First-principles data

Pb2InTe2Br (space group P21/m) was studied in HSE06 hybrid DFT, where its theoretical least direct gap equals 1.05 eV. Within r2SCAN+rVV10, Al2Te2Se (space group Cmc21) is found to have a theoretical band gap of 1.2 eV. LiHfGeTaO6 (space group R3m) was studied in r2SCAN meta-GGA, where its density equals 6.71 g/cm³ and its cohesive energy equals 6.39 eV/atom. Within the study of a defect in HSE06 (on r2SCAN+rVV10's structures), Li on Zn's site in ZnI2 (space group Ibam) is found to have a defect's acceptor level by HSE06, above the valence-band top of 0.70 eV and a defect's deepest level by HSE06, from the nearer band edge of 0.70 eV. a (0001)-oriented Ti6TaV7S26 surface (space group P-3) was studied in r2SCAN meta-GGA (remark: on the Ta side of (0001), next to Ta), where its barrier to splitting gaseous H2 in r2SCAN equals 0.06 eV, its barrier to splitting adsorbed H2 in r2SCAN equals 0.39 eV, its transition-state energy for splitting H2 in r2SCAN equals 0.06 eV and its energy of H2's fragments side by side in r2SCAN equals -0.49 eV. BaU4Pt5 (space group Cmcm) was studied in r2SCAN meta-GGA (remark: the magnetic order is undecided), where its largest atomic moment equals 2.30 μB, its magnetisation equals 0.00 T, its size of the spin polarisation at Fermi level equals 0.00 % and its lead of parallel spins over the best other order equals -10 meV per magnetic atom. MgNb8Ge4C6 (space group P2/m) was studied in r2SCAN meta-GGA, where its net moment equals 0.0 μB/atom. Within HSE06 hybrid DFT, RuW17S36 (space group Amm2) is found to have a theoretical band gap of 0.7 eV. a (110)-oriented ZnAl2GeN4 surface (space group I-42m) was studied in r2SCAN meta-GGA, where its semilocal electron affinity equals 2.99 eV and its semilocal ionisation energy equals 6.36 eV. Within GGA-PBEsol, Na2Ti9N12 (space group C2/m) is found to have a shear modulus of 91 GPa and a Young's modulus of 227 GPa. In2GaN3 (space group Cc) was studied in r2SCAN meta-GGA, where its density equals 6.72 g/cm³, its energy above competing phases equals 36 meV/atom and its cohesive energy equals 3.92 eV/atom. KPtVO4 (space group P42/mnm) was studied in r2SCAN+rVV10, where its energy of formation equals -1.8 eV/atom. Within r2SCAN+U, Fe3V2O8(AsO4) (space group Cmcm) is found to have a largest atomic moment of 4.00 μB and a lead of parallel spins over the best other order of -25 meV per magnetic atom. Within r2SCAN meta-GGA, Sc3Ta2Pb2B8 (space group Pmmm) is found to have a shear modulus of 83 GPa and a Young's modulus of 205 GPa. Within r2SCAN+rVV10, SrTeO4 (space group Pbcn) is found to have a net moment of 0.0 μB/atom. DyMgB5O10 (space group P21/c) was studied in HSE06 hybrid DFT (remark: 4f levels left out), where its theoretical band gap equals 8.1 eV. RaBe2As2 (space group I4/mmm) was studied in r2SCAN meta-GGA, where its volume equals 21 Å³/atom. Within HSE06 hybrid DFT, Ca9In2O12 (space group P-1) is found to have a theoretical band gap of 4.7 eV. Experiment gives ZnSiAs2 (I-42d) a formation enthalpy of -92.9 kJ/mol. Within r2SCAN meta-GGA, ZnSiAs2 (space group Pmc21) is found to have an energy of formation of -0.2 eV/atom. Within r2SCAN+rVV10, K3Al12O4N10 (space group I-42m) is found to have an energy of formation of -1.8 eV/atom. Within r2SCAN meta-GGA, ordered Ge0.5Si0.5O2 (space group C2) is found to have a shear modulus of 35 GPa and a Young's modulus of 80 GPa. Tb2FeSe4 (space group Pnma) was studied in r2SCAN meta-GGA (remark: 4f moments left out), where its net moment equals 0.0 μB/atom. Within r2SCAN meta-GGA, ThNi (space group Cmcm) is found to have a shear modulus of 20 GPa and a Young's modulus of 55 GPa. HfCr2 (space group Fd-3m) was studied in r2SCAN meta-GGA, where its energy of formation equals 0.1 eV/atom.